First-principles data

## KMn2F7 (Cmmm)
TM results
net magnetic moment μ: 0.80 μ_B/atom

## Mo2Ta2S5Te3 (P3m1)
rVV10 results
remark: doubtful
net magnetic moment μ: 0.04 μ_B/atom

## WFe2Ni (P4/mmm), biaxially strained by +1.6% in the (001) plane, cell otherwise fixed
DFT (PBEsol) results
net magnetic moment μ: 0.44 μ_B/atom

## Co6InSb (P4/mmm)
SCAN+rVV10 results
net magnetic moment μ: 1.25 μ_B/atom